First-principles data

Formula, Case, Theory, Remark, Adiabatic ionization energy [eV]
gaseous BMe2(NEt2), name: (diethylamino)dimethylborane, PBE0-D3(BJ)//ωB97X-D3(BJ), not checked against measurements, 8.03